Computed values

Q: What does r2SCAN+U give for Mn₂CrCl₆ in Pnnm?
A: The current spin polarization along the optimal direction is 0.0 %, the maximal altermagnetic spin-splitting energy is 0.00 eV and the avg. altermagnetic splitting ΔE_avg is 0.000 eV.